First-principles data

Fe$_{3}$PdP$_{4}$ (Pm) by r²SCAN -> ρλ figure of merit along the worst transport axis 64.6 ×10⁻¹⁶ Ω m², spin polarisation of the current 32 %
Zr$_{2}$NiSi (P2$_{1}$/m) by r²SCAN -> ρλ figure of merit along the worst transport axis 23.4 ×10⁻¹⁶ Ω m²
SrPd3As2 (C2/m) by r²SCAN -> ρλ figure of merit along the worst transport axis 29.2 ×10⁻¹⁶ Ω m²
Zr$_{8}$CoNi$_{2}$ (I4/mmm) by r²SCAN -> ρλ figure of merit along the worst transport axis 18.9 ×10⁻¹⁶ Ω m²
SrCoN$_{3}$ (Cmcm) by r²SCAN -> ρλ figure of merit along the worst transport axis 610 ×10⁻¹⁶ Ω m²
Y2RuAl4Ge2 (I4/mmm) by r²SCAN -> ρλ figure of merit along the worst transport axis 31.4 ×10⁻¹⁶ Ω m²
NbNiTe$_{5}$ (Cmcm) by r2SCAN+rVV10 -> ρλ figure of merit along the worst transport axis 115 ×10⁻¹⁶ Ω m²
BaCuZn (P-6m2) by r²SCAN -> ρλ figure of merit along the worst transport axis 16.0 ×10⁻¹⁶ Ω m²
Ba2MgCu3Sn4 (P-4m2) by r²SCAN -> ρλ figure of merit along the worst transport axis 32.5 ×10⁻¹⁶ Ω m²
Sc$_{4}$HfIn$_{5}$ (P4/mmm) by r²SCAN -> ρλ figure of merit along the worst transport axis 45.1 ×10⁻¹⁶ Ω m²
Y$_{2}$Cu$_{3}$Al (Fmmm) by r²SCAN -> ρλ figure of merit along the worst transport axis 13.8 ×10⁻¹⁶ Ω m²
Mg$_{2}$HfIr$_{3}$ (Cmmm) by r²SCAN -> ρλ figure of merit along the worst transport axis 14.8 ×10⁻¹⁶ Ω m²
Ca$_{3}$ScPd$_{4}$ (P4/mmm) by r²SCAN -> ρλ figure of merit along the worst transport axis 18.5 ×10⁻¹⁶ Ω m²
W$_{2}$OsB$_{2}$ (Pnnm) by r²SCAN -> ρλ figure of merit along the worst transport axis 20.2 ×10⁻¹⁶ Ω m²
Ga$_{2}$Al$_{5}$ (R-3m) by r²SCAN -> ρλ figure of merit along the worst transport axis 5.40 ×10⁻¹⁶ Ω m²
Y$_{3}$Sc$_{2}$ (C2/c) by r²SCAN -> ρλ figure of merit along the worst transport axis 30.0 ×10⁻¹⁶ Ω m², spin polarisation of the current 9 %
Zr2Cr4Ga3N3 (C2/c) by r²SCAN -> ρλ figure of merit along the worst transport axis 88.9 ×10⁻¹⁶ Ω m²
Mg$_{2}$RhSi$_{3}$ (P6$_{3}$/mmc) by r²SCAN -> ρλ figure of merit along the worst transport axis 61.9 ×10⁻¹⁶ Ω m²
Ag$_{2}$SbTeS$_{4}$ (C2/c) by r²SCAN -> ρλ figure of merit along the worst transport axis 42.9 ×10⁻¹⁶ Ω m²
Cu$_{5}$In$_{2}$S$_{7}$ (C2) by r²SCAN -> ρλ figure of merit along the worst transport axis 26.2 ×10⁻¹⁶ Ω m²
Y2Ni2Ag (Cmmm) by r²SCAN -> ρλ figure of merit along the worst transport axis 14.5 ×10⁻¹⁶ Ω m²
HfPd$_{2}$Pt (I4/mmm) by r²SCAN -> ρλ figure of merit along the worst transport axis 19.0 ×10⁻¹⁶ Ω m²
La$_{3}$Au$_{4}$Ge$_{4}$ (C2/m) by r²SCAN -> ρλ figure of merit along the worst transport axis 55.0 ×10⁻¹⁶ Ω m²
Co$_{5}$B$_{16}$ (Pmma) by r²SCAN -> ρλ figure of merit along the worst transport axis 29.0 ×10⁻¹⁶ Ω m²